Calculated properties

| formula | system | theory | E_HOMO vs. vacuum level on the side with the atom [eV] | lowest unoccupied level relative to vacuum on the atom side [eV] |
|---|---|---|---|---|
| one Hf atom on a free-standing 1H-MoTe2 monolayer with a top-bottom Te vacancy pair at the closest possible separation | landing site, 61 atoms in the sheet supercell | HSE06+rVV10 on r²SCAN+rVV10 geometries | -4.98 | -3.68 |